- TaMo3SeS5Te2 (Cm, monoclinic): rev-vdW-DF2 (remark: doubtful: it includes the strain energy of another functional's geometry) formation energy referenced to the Cm phases of TaMo3Se6Te2 and TaMo3S6Te2 -8.899 meV/atom
- TaMo3Se4S2Te2 (Cm, monoclinic): PET-OMAD-S (machine-learned potential) (remark: doubtful: it includes the strain energy of another functional's geometry) formation energy referenced to the Cm phases of TaMo3Se6Te2 and TaMo3S6Te2 2.367 meV/atom